Crystal	Space group	Method	Colour CIELAB (L*)	Colour CIELAB (a*)	Colour CIELAB (b*)	Colour CIELAB (C*)
tetragonal LaRh2Al9	No. 141	r2SCAN	81	0.00	-1	1
tetragonal CoNi2Rh	No. 119	r2SCAN	86	0.00	1	1
Sc2VB6	P6/mmm	r2SCAN	75	-1	4	5
tetragonal NiMnSe2	No. 123	r2SCAN+rVV10	71	0.00	11	11
La3SiN	P4/mbm	r2SCAN+rVV10	72	-3	-1	3
tetragonal Sc2InGa2	No. 127	r2SCAN	76	-2	-1	2
SrCu3Ru4O12	Im-3	r2SCAN	58	2	3	4
triclinic Mg5Zr	No. 2	r2SCAN	84	0.00	-3	3
tetragonal ZrTa2Pd9	No. 139	r2SCAN	77	1	-3	3
monoclinic BaPt2Si2	No. 12	r2SCAN	72	-2	4	5
tetragonal Mg3Sn5	No. 123	r2SCAN	93	0.00	1	1
monoclinic YIrGa3	No. 11	r2SCAN	77	-2	0.00	2
rhombohedral Pd5Zn	No. 155	r2SCAN	82	1	3	3
hexagonal Ni3Pt	No. 194	r2SCAN	85	2	5	5
orthorhombic ZrSi2	No. 62	r2SCAN	77	0.00	1	1
Zn2Ga6Sn	P4/mmm	r2SCAN	96	0.00	0.00	0.00